At the r²SCAN level, SrRhPtGe₂ [I4̄m2] shows a product of resistivity and electron mean free path along the least favourable axis of 16.8 ×10⁻¹⁶ Ω m².
According to r²SCAN, Ca₆Mg₃In [P2₁/m] has a product of resistivity and electron mean free path along the least favourable axis of 37.9 ×10⁻¹⁶ Ω m².